| Compound | Symmetry | System | expt. | Theory | Remark | Result |
|---|---|---|---|---|---|---|
| IrPtGe2Si2 | R-3m, #166 | ε_biax = +2.4% in the (0001) plane | - | DFT-PBEsol | - | volume 17 Å³ per atom |
| Ge2Ga2S5 | P-3m1, #164 | ε_biax = -1.2% in the (0001) plane | - | r2SCAN+rVV10 | - | volume 19 Å³ per atom |
| rubidium vanadium bromide RbVBr3 | P6_3/mmc, #194 | uniaxial [1-100] strain of +1.5%, laterally clamped | unstrained RbVBr3 (P63/mmc): ordered moment 1.53 μB (for V, neutron diffraction) | DFT-PBEsol | - | largest spin moment on one atom 2.591 μB; energy relative to the unstrained cell 0.514 meV/atom; uniaxial stress, positive in tension 0.416 GPa |
| Cr2CoGe | P4/mmm | - | - | DFT-PBEsol | - | volume 11 Å³ per atom |
| intermetallic Zr2Ti3Cr | R-3m, #166 | - | - | DFT (r2SCAN) | - | formation energy 0.1 eV per atom |
| magnesium vanadium fluoride MgVF6 | C2/m, #12 | C2/m atomic arrangement with 56% mixed pairs | - | DFT-PBEsol | - | formation energy -3.0 eV per atom |
| intermetallic Fe5CoGa2 | Pbam, #55 | - | - | GAM | doubtful: it includes the strain energy of another functional's geometry | formation energy -0.2 eV per atom |
| Bi2RuTiO6 | R-3m | at 4.5 GPa | - | rev-vdW-DF2 | - | theoretical band gap 0.0 eV |
| Sn3Si2GeN8 | Cm, #8 | - | - | hybrid DFT (HSE06) | - | mean electron effective mass 0.26 electron masses |
| ZrN | P-62m | - | ZrN (Fm-3m): formation enthalpy -87 kcal/mol (298 K) | DFT (r2SCAN) | - | formation energy -1.7 eV per atom |
| yttrium gold oxide YAu3O6 | C2/m, #12 | - | - | DFT-PBEsol | - | formation energy -1.1 eV per atom |
| In3BP2Sb2 | Pm, #6 | - | - | DFT-PBEsol | - | volume 23 Å³ per atom |
| K2HgSiSe4 | I-42m, #121 | - | - | MACE-MPA-0+D3(BJ) (machine-learned potential) | - | shear modulus (Hill average) 10.26 GPa; Young's modulus (Hill average) 27.17 GPa; elastic constant C11 40.90 GPa; elastic constant C12 17.43 GPa; elastic constant C13 10.14 GPa; elastic constant C33 81.03 GPa |
| intermetallic Co2Ag3Ni3 | Amm2, #38 | - | - | EAM (force field) | - | bulk modulus 133 GPa |
| TlNiRhCl6 | P-31m | - | - | r2SCAN+rVV10 | - | formation energy -1.0 eV per atom |
| Na2ZnBr4 | Cmmm | - | - | GLLB-SC | - | mean electron effective mass 0.50 electron masses |
| Y3ScGeBiSe2 | Pm, #6 | keeping the Y3ScGeBiTe2 lattice | - | DFT (r2SCAN) | - | mean distance to the nearest neighbour 2.945 Å; mean distance from the Se site to its 6 nearest neighbours 3.088 Å |
| intermetallic FeNi4Zn2Sn | P4/mmm, #123 | keeping the FeIr4Zn2Sn lattice | - | hybrid DFT (HSE06) | - | density of states within about 0.2 eV of the Fermi level 0.313 states/eV per atom; spin polarisation near the Fermi level -18.77 %; largest spin moment on one atom 3.367 μB |
| uranium rhodium silicide URh2Si2 | I4/mmm, #139 | - | ordered moment 2 μB (ThCr2Si2 type, for U) | HISS | - | density of states within about 0.4 eV of the Fermi level 0.291 states/eV per atom; largest spin moment on one atom 1.984 μB |
| chalcopyrite AgInS2 | I-42d | +2.25% biaxial strain in the (001) plane, other dimensions held | unstrained AgInS2 (chalcopyrite, I-42d): band gap 1.87 eV (300 K) | hybrid DFT (HSE06) | - | theoretical smallest direct gap 1.515 eV |
| magnesium cadmium zinc oxide Mg3CdZn3O7 | R3m, #160 | ε_biax = +2.4% in the (0001) plane | - | DFT (r2SCAN) | - | mean electron effective mass 0.28 electron masses |
| Ti3VC2P2 | P-6m2, #187 | P-6m2 atomic arrangement with 20% mixed pairs | - | DFT (r2SCAN) | - | volume 12 Å³ per atom |
| intermetallic Co3Pt2 | P-3m1, #164 | ε_biax = -0.75% in the (0001) plane | - | rSCAN | - | density of states within about 0.2 eV of the Fermi level 0.834 states/eV per atom; spin polarisation near the Fermi level -40.37 %; largest spin moment on one atom 2.004 μB |
| PbSn2Se2Te | Cmc21 | - | - | DFT-PBEsol | - | formation energy -0.4 eV per atom |
| intermetallic TaMoCo5Pt | Amm2, #38 | - | - | PET-OMat-S (machine-learned potential) | - | volume 12 Å³ per atom |
| L11 PtCu | R-3m, #166 | -1.5% uniaxial deformation along [11-20] | - | DFT (r2SCAN) | - | volume 14 Å³ per atom |
| BaSrAl2F10 | C2 | - | - | PET-MAD-S 1.6 (machine-learned potential) | without LO-TO splitting | highest zone-center phonon frequency 711 cm⁻¹ |
| manganese vanadium boride MnV5B8 | C2, #5 | ε_biax = -1% in the (100) plane | - | DFT-PBEsol | - | density of states within about 0.4 eV of the Fermi level 0.489 states/eV per atom; spin polarisation near the Fermi level 2.78 %; energy relative to the unstrained cell 3.490 meV/atom; mean in-plane stress, positive in tension -7.149 GPa |
| tin ditelluride | P6_3mc, #186 | ε_biax = -1% in the (0001) plane | - | hybrid DFT (HSE06) | - | theoretical band gap 0.0 eV |
| intermetallic Ti4NiRh | P4/mmm, #123 | - | - | SevenNet-0 (machine-learned potential) | - | formation energy -0.5 eV per atom |
| intermetallic Ti6PdSn | P3, #143 | - | - | DFT (r2SCAN) | - | formation energy -0.4 eV per atom |
| zirconium zinc cadmium carbide Zr4ZnCdC | P-1, #2 | - | - | DFT (r2SCAN) | - | formation energy -0.5 eV per atom |